Calculated properties

r2SCAN meta-GGA gives an O atom (neighbours Ga at 1.83 Å (which has 4 O), Ga at 1.90 Å (3 O), Zn at 1.93 Å (4 O); 3.5 Å from the defect) at an O vacancy holding one H (charge -1; as H on metal; the missing O was bonded to 2 Ga and 1 Zn; nearest metals Zn at 1.6 Å, Ga at 1.8 Å, Ga at 1.9 Å, Zn at 3.2 Å and In at 3.3 Å) in a-InGaZnO₄ (remark: not checked against measurements; a learned potential made the glass; it may ionize in a larger cell; metals trap two of the electrons, and in HSE06 such forms are almost never as stable as charge +1; without the cell's charged background, about 0.2 eV higher per unit of positive charge; with the core hole its sign may differ) an O 1s binding energy shift in the initial-state approximation, relative to the O mean in the pristine film of -0.20 eV and a change in the atom's initial-state O 1s binding energy on introducing the defect of -0.33 eV.